Simulation summary

With HSE06 on r2SCAN geometries, we obtain for an O atom (neighbours Ga at 1.88 Å (which has 4 O), In at 2.06 Å (5 O), In at 2.10 Å (5 O); 2.52 Å from the defect) at an O vacancy holding one H (charge -1; as H on metal; the missing O was bonded to 1 In, 1 Ga and 1 Zn; nearest metals In at 1.9 Å, Ga at 2.1 Å, Zn at 2.1 Å, Ga at 2.8 Å and Ga at 3.2 Å) in InGaZnO₄ in the amorphous phase (remark: such values missed their lab check; a learned potential made the glass; it may ionize in a larger cell; metals trap two of the electrons, and in HSE06 such forms are almost never as stable as charge +1) a ¹⁷O quadrupolar coupling constant C_Q of 5.16 MHz and a η (EFG) of 0.25.